AlGaCaO4 (space group P1); a calculation of effective masses (r2SCAN on HSE06's structure, without spin-orbit coupling); mean hole effective mass mh* 9.98 mₑ; electron density-of-states effective mass 0.43 mₑ; effective electron mass mn* in the direction of lowest mass 0.41 mₑ; m*e along the heaviest axis 0.46 mₑ; interband spacing to the next-higher band at the electron band edge 2.35 eV; valence-band DOS effective mass 13.28 mₑ
CaWO4 (space group I41/a); r²SCAN; ρ 6.14 g/cm^3; atomization energy per atom 6.44 eV atom⁻¹ [expt.: density = 6.1 g/cm³ (scheelite, specific gravity)]
ordered Ga0.5Al0.5BrCl (space group Fmm2); r2SCAN+D4; E_f -1.3 eV atom⁻¹
Sn2KSe4 (space group Cm); HSE; calculated smallest direct band-gap energy Eg,dir 2.25 eV